Computed values

Formula & System & Theory & Remark & ΔE$_{ZPE}$ (free gas + empty glass → pre-reactive complex) [eV] & Zero-point contribution to the energy of reaction (referenced to the isolated molecule and pristine glass) [eV] \\
\hline
amorphous SiC:H dielectric whose H atomic fraction is 42% (represented by Si$_{40}$C$_{44}$H$_{60}$) & reaction Si-Si + H2 → Si-H + H-Si of one molecule with one Si-Si bond, at one 2.4 Å Si–Si bond selected for a low-lying TS, attacked centre linked to 3 C and 1 Si, leaving centre to 3 C and 1 Si with its back bonds at 96°, 101° and 118° to that bond & r2SCAN+rVV10 & the glass is a bond-switching model & 0.04 & 0.23 \\